rhombohedral BaCaIrGa (space group R3m), (11-20)-oriented surface, d$_{slab}$ = 8.6 Å
functional: SOGGA
density of states within about 0.2 eV of the Fermi level: 0.656 states/eV per atom

Ti3TaAl2C2 (space group P3m1), (11-20) surface, 4.6 Å film
functional: r2SCAN
density of states within about 0.2 eV of the Fermi level: 0.685 states/eV per atom

monoclinic Ba$_{3}$TcO$_{6}$ (space group C2/m), (010)-oriented surface, d$_{slab}$ = 9.0 Å
functional: PBEsol
density of states within about 0.2 eV of the Fermi level: 0.608 states/eV per atom

orthorhombic Sr$_{3}$Cu$_{2}$Ge$_{3}$ (space group Cmcm), (010)-oriented surface, d$_{slab}$ = 11.4 Å
functional: HSE06
density of states within about 0.2 eV of the Fermi level: 0.580 states/eV per atom

SrCa2Zn3 (space group P4/mmm), (110) surface, 7.8 Å film
functional: r²SCAN+rVV10
density of states within about 0.2 eV of the Fermi level: 0.818 states/eV per atom

tetragonal Y$_{3}$Rh$_{2}$In (space group P4/mmm), (110)-oriented surface, d$_{slab}$ = 9.5 Å
functional: LDA
remark: doubtful
density of states within about 0.2 eV of the Fermi level: 0.779 states/eV per atom

RhCo4Al5 (space group P4/mmm)
functional: PBEsol
density of states within about 0.2 eV of the Fermi level: 0.475 states/eV per atom
shear modulus (Hill average): 116.4 GPa
Young's modulus (Hill average): 291.9 GPa
elastic constant C11: 304.0 GPa
elastic constant C12: 151.3 GPa
elastic constant C13: 134.7 GPa

monoclinic PdAuAg (space group C2)
functional: HSE06
density of states within about 0.2 eV of the Fermi level: 0.234 states/eV per atom

tetragonal BaAg$_{2}$GaGe (space group P4/nmm)
functional: r2SCAN
remark: doubtful
density of states within about 0.2 eV of the Fermi level: 0.469 states/eV per atom

Nb2Pd (space group Fmmm), (100) surface, 7.2 Å film
functional: HISS+SOC
density of states within about 0.2 eV of the Fermi level: 0.679 states/eV per atom

monoclinic V$_{3}$Mo$_{8}$ (space group C2/m), (100)-oriented surface, d$_{slab}$ = 9.4 Å
functional: HSE06
density of states within about 0.2 eV of the Fermi level: 0.580 states/eV per atom

tetragonal IrCo$_{4}$ (space group I4/mmm)
functional: LDA
density of states within about 0.2 eV of the Fermi level: 1.398 states/eV per atom
spin polarisation near the Fermi level: -21.19 %
largest spin moment on one atom: 1.553 μB

rhombohedral Hf$_{2}$ZrVN$_{4}$ (space group R3m), (11-20)-oriented surface, d$_{slab}$ = 6.3 Å
functional: vdW-DF-cx
density of states within about 0.2 eV of the Fermi level: 0.438 states/eV per atom

hexagonal Ru$_{3}$Co (space group P6$_{3}$/mmc)
functional: PBEsol+SOC
density of states within about 0.2 eV of the Fermi level: 0.933 states/eV per atom

rhombohedral BaPtGa$_{2}$ (space group R-3m), (11-20)-oriented surface, d$_{slab}$ = 4.3 Å
functional: HSE06
density of states within about 0.2 eV of the Fermi level: 0.472 states/eV per atom

tetragonal CaNiRuGe$_{2}$ (space group I-4m2), (100)-oriented surface, d$_{slab}$ = 8.0 Å
functional: vdW-DF3-opt2
density of states within about 0.2 eV of the Fermi level: 0.519 states/eV per atom

UGe3 (space group Pm-3m), (111) surface, 7.2 Å film
functional: mBEEF
density of states within about 0.2 eV of the Fermi level: 1.444 states/eV per atom

HfIn2 (space group Cmmm), (010) surface, 6.7 Å film
functional: PBEsol
remark: doubtful
density of states within about 0.2 eV of the Fermi level: 0.503 states/eV per atom

monoclinic Sc$_{4}$FeTe (space group C2/c), (001)-oriented surface, d$_{slab}$ = 10.1 Å
functional: PBEsol
density of states within about 0.2 eV of the Fermi level: 1.058 states/eV per atom

Nb5Mo4Ru (space group P4/mmm)
functional: PBEsol
density of states within about 0.2 eV of the Fermi level: 0.576 states/eV per atom

LaZrPd$_{2}$, thin (110)-oriented layer, slab thickness of about 7 Å, indexed in the ordered cell, La atoms nearest the surface replaced with Sc
functional: r2SCAN
remark: doubtful
density of states within about 0.2 eV of the Fermi level: 0.808 states/eV per atom

HfTiPd4Al2 (space group P-6m2), (11-20) surface, 10.6 Å film
functional: rev-vdW-DF2
density of states within about 0.2 eV of the Fermi level: 0.760 states/eV per atom

monoclinic Y$_{6}$BS$_{5}$ (space group C2/m), (010)-oriented surface, d$_{slab}$ = 11.6 Å
functional: r2SCAN
density of states within about 0.2 eV of the Fermi level: 0.453 states/eV per atom

Ta2NiGe (space group P21/m), (001) surface, 13.1 Å film
functional: r²SCAN+rVV10
density of states within about 0.2 eV of the Fermi level: 0.677 states/eV per atom